DFT results

monoclinic hafnium oxide, Sc at the Hf position, net spin 2 μB at charge +1 and 1 μB at charge 0 / HSE06 (remark: the same atoms are lower as another defect) / mass-weighted lattice relaxation ΔQ between the +1 and 0 charge states 3.08 amu^½ Å / max. atomic displacement, +1/0 0.20 Å
the aqueous cleavage of the Ge-Si bond of GeH(OH)2-SiH3 (a cluster model of SiGe) by HF, 3 further explicit waters, etchant at 1 mol/L, associative path / B3LYP-D4/C-PCM (remark: this method missed its lab check; ωB97M-V's barriers for Ge and SiGe are far above those from measured etch rates) / increase in Gibbs energy at 25 °C across the pair of points setting the barrier in ωB97M-V 169.6 kJ mol⁻¹